Simulation summary

HSE06-D3(BJ) on r2SCAN+rVV10 geometries gives an antiparallel bilayer of GaSe-type InS on ZrSe2 midway between AbC AccA and AbC BaaB stacking (sites lettered from the bottom, anions in capitals, strained to a common lattice) (remark: not checked against measurements; sensitive to the layer spacing, which this method didn't relax) an energy relative to AbC AccA stacking of 29.69 meV per unit cell.